[PET-MAD-S 1.6+D3(BJ) (machine-learned potential)] Na3H2At (I4/mmm, No. 139), biaxially strained by +2% in the (001) plane: volume = 21.1 Å³ per atom
[DFT (r2SCAN)] Li2InAlSe4 (I-4, No. 82): formation energy = -1.16 eV per atom